Calculated properties

[r2SCAN meta-GGA] Hf2TiVO8 (Pmm2, no. 25), under uniaxial strain of +0.8% in the [010] direction: largest V–ligand distance in the first coordination shell = 1.988 angstrom, average transverse strain = -0.228 %
[HSE06 hybrid DFT] SrSbVO5 (P-1, no. 2): largest V–ligand distance in the first coordination shell = 1.757 angstrom
[r2SCAN meta-GGA] V6MnCo (Cmmm, no. 65), under 2.5 GPa: largest V–ligand distance in the first coordination shell = 2.951 angstrom, relative volume variation = -1.091 %
[r2SCAN meta-GGA] Ru2TaVO8 (Imm2, no. 44): largest V–ligand distance in the first coordination shell = 2.019 angstrom
[r2SCAN meta-GGA] YScTi2V2Ir4 (C222, no. 21): largest V–ligand distance in the first coordination shell = 2.479 angstrom
[DFT (PBEsol)] VAu2 (Cmcm, no. 63), (001)-plane biaxial strain: -1%: largest V–ligand distance in the first coordination shell = 2.806 angstrom, lattice strain Δd/d0 of the (001) planes = 0.479 %
[r2SCAN+D3(BJ)] V2ReS6 (Cm, no. 8), under uniaxial strain of +0.75% in the [010] direction: largest V–ligand distance in the first coordination shell = 2.342 angstrom, average transverse strain = -0.166 %
[r2SCAN meta-GGA] V5Ge (Cmmm), +1.5% biaxial strain in the (100) plane: largest V–ligand distance in the first coordination shell = 3.193 angstrom, lattice strain Δd/d0 of the (100) planes = -1.791 %
[r2SCAN meta-GGA] V11Mo (Immm, no. 71), under uniaxial strain of -0.75% in the [010] direction: largest V–ligand distance in the first coordination shell = 3.052 angstrom, average transverse strain = 0.261 %
[r2SCAN+D3(BJ)] VTe3 (Cmcm, no. 63): largest V–ligand distance in the first coordination shell = 2.918 angstrom
[DFT (PBEsol)] CrV2CN2 (Fmmm, no. 69), (001)-plane biaxial strain: +1%: largest V–ligand distance in the first coordination shell = 2.177 angstrom, lattice strain Δd/d0 of the (001) planes = -0.504 %
[r2SCAN+D3(BJ)] Mo2WVSe5Te3 (Pm, no. 6), under 3 GPa: largest V–ligand distance in the first coordination shell = 2.657 angstrom, relative volume variation = -5.927 %
[r2SCAN meta-GGA] VRh (Cmmm), -0.75% uniaxial strain along [010]: largest V–ligand distance in the first coordination shell = 2.798 angstrom, average transverse strain = 0.248 %
[HSE06 hybrid DFT] magnesium pyrovanadate (P-1, no. 2), under uniaxial strain of -0.5% in the [010] direction: largest V–ligand distance in the first coordination shell = 1.804 angstrom, average transverse strain = 0.071 %
[r2SCAN+D3(BJ)] W2V2S5Te3 (Pm, no. 6), (100)-plane biaxial strain: -2.25%: largest V–ligand distance in the first coordination shell = 2.396 angstrom, lattice strain Δd/d0 of the (100) planes = 0.647 %
[r2SCAN meta-GGA] V2WSiGe5 (P1, no. 1): largest V–ligand distance in the first coordination shell = 2.789 angstrom
[r2SCAN meta-GGA] VPSe (Immm, no. 71), (001)-plane biaxial strain: +0.75%: largest V–ligand distance in the first coordination shell = 2.801 angstrom, lattice strain Δd/d0 of the (001) planes = -0.439 %
[DFT (PBEsol)] VCo5Ga6 (Immm, no. 71), (010)-plane biaxial strain: +2%: largest V–ligand distance in the first coordination shell = 2.875 angstrom, lattice strain Δd/d0 of the (010) planes = -2.603 %
[r2SCAN meta-GGA] V3PdCu (I4mm, no. 107), (001)-plane biaxial strain: +3% (remark: doubtful: two programs disagree under PBEsol): largest V–ligand distance in the first coordination shell = 3.113 angstrom
[HSE06 hybrid DFT] TlVF8 (Amm2, no. 38), under uniaxial strain of +1% in the [001] direction: largest V–ligand distance in the first coordination shell = 1.954 angstrom, average transverse strain = -0.385 %
[r2SCAN meta-GGA] WV2C (Cmcm, no. 63), under uniaxial strain of +2% in the [100] direction: largest V–ligand distance in the first coordination shell = 2.405 angstrom, average transverse strain = -0.623 %
[HSE06 hybrid DFT] copper metavanadate (P-1, no. 2), (001)-plane biaxial strain: -1.6%: largest V–ligand distance in the first coordination shell = 1.999 angstrom, lattice strain Δd/d0 of the (001) planes = 0.956 %
[r2SCAN+D3(BJ)] 1T''-vanadium ditelluride (C2/m, no. 12), (010)-plane biaxial strain: +2%: largest V–ligand distance in the first coordination shell = 2.819 angstrom, lattice strain Δd/d0 of the (010) planes = -0.875 %
[DFT (PBEsol)] vanadium monotelluride (Cmcm, no. 63), (001)-plane biaxial strain: +2%: largest V–ligand distance in the first coordination shell = 2.793 angstrom, lattice strain Δd/d0 of the (001) planes = -3.191 %